Computed values

Crystal	Case	Method	Remark	Result
bare monoclinic-phase ZrO2 (-111) substrate	C atom (bonded to 2 O and C, and to O of the surface) of intact adsorbed acetic acid, surface coverage 0.75 nm⁻²	HSE06 ΔSCF on r²SCAN+rVV10 geometries	not checked against measurements; at best metastable, as a reacted form is lower	C 1s binding energy shift relative to C bonded to 2 O and C in gas-phase AcOH -0.83 eV
amorphous SiO2 with 4.1 Si-CH3 per nm²	C atom (in a molecule with no bond to the surface; bonded to 3 H and N; one of 8 alike) of intact adsorbed Zr(NMe2)4, coverage 0.69 per nm²	r²SCAN ΔSCF on r²SCAN+rVV10 geometries	not checked against measurements; one small patch, and a learned potential made the glass	change in C 1s binding energy from that of C bonded to 3 H and N in tetrakis(dimethylamino)zirconium vapour -0.80 eV; C 1s core-level shift in the initial-state approximation, referenced to C with 3 H and one N as bonded neighbors in gaseous Zr[N(CH3)2]4 -0.28 eV; final-state (screening) part of the C 1s shift (relative to C bonded to 3 H and N in gaseous Zr(NMe2)4) -0.52 eV
bare, unpassivated NiSi(010) (space group No. 62, Pnma setting, b shortest)	C atom (bonded to H and 2 C, and to Si of the surface; one of 2 alike) of intact adsorbed NiCp2, surface coverage 0.89 nm⁻²	PBEsol ΔSCF on r²SCAN+rVV10 geometries	not checked against measurements; the thin slab distorts; the surface is metastable, as it has a lower form; partly dissociated, with a bond stretched by over 18%	ΔEB(C 1s) relative to C bound to 4 H in CH4(g), with the adsorbate-free work function φ added to the Fermi-referenced EB -2.04 eV
clean (110) surface of molybdenum	C atom (in C11H13Hf; bonded to 3 H and Hf, and to Mo of the surface) of reacted HfCp2Me2 (split into C11H13Hf (on Mo) and CH3 (on Mo)), surface coverage 0.89 nm⁻²	PBEsol ΔSCF on r²SCAN+rVV10 geometries	not checked against measurements; other products may be lower	core-level C 1s binding-energy shift (relative to C bonded to 3 H and Hf in gaseous HfCp2Me2, after adding the adsorbate-free surface's work function) -0.28 eV
clean (0001) surface of ruthenium	C atom (in C6H18N3Ti; bonded to 3 H and N; C-N 1.44 Å) of the adsorbed product of the step Ti(NMe2)4 → Ti(NMe2)3* + NMe2*, surface coverage 0.99 nm⁻²	RPBE ΔSCF on r²SCAN+rVV10 geometries	not checked against measurements; the product may have lower forms; the hole is probably overscreened in this small cell	C 1s binding energy shift with respect to C bound to 3 H and one N in gas-phase TDMAT (work function of the adsorbate-free surface added) -0.42 eV
amorphous Al2O3 with 7.2 F per nm²	C atom (bonded to 3 H and C; one of 2 alike) of intact adsorbed iPrOH, coverage 0.90 per nm²	PBEsol ΔSCF on r²SCAN+rVV10 geometries	not checked against measurements; one small patch, and a learned potential made the glass; the surface is metastable, as it has a lower form	core-level C 1s binding-energy shift (relative to C bonded to 3 H and C in gaseous iPrOH) 0.70 eV
clean (110) surface of tungsten	C atom (in C2H5O; bonded to 2 H, O and C) of reacted Si(OEt)4 (split into C6H15O3Si (on W) and C2H5O (on W)), surface coverage 0.88 nm⁻²	RPBE ΔSCF on r²SCAN+rVV10 geometries	not checked against measurements; other products may be lower	core-level C 1s binding-energy shift (relative to C bonded to 2 H, O and C in gaseous Si(OEt)4, after adding the adsorbate-free surface's work function) -0.88 eV
β-Si3N4 (0001) with surface densities of 6.0 nm⁻² for NH2 and 6.0 nm⁻² for NH	C atom (in C5H13O2Si; bonded to 3 H and O; 3.2 Å above the adsorbate-free surface's top heavy atom) of the adsorbed product of the step N-H* + Si(nPr)(OMe)3 → N-Si(nPr)(OMe)2* + MeOH, surface coverage 0.67 nm⁻²	PBEsol ΔSCF on r²SCAN+rVV10 geometries	not checked against measurements; the product may have lower forms	core-level C 1s binding-energy shift (relative to C bonded to 3 H and O in gaseous Si(nPr)(OMe)3) -1.13 eV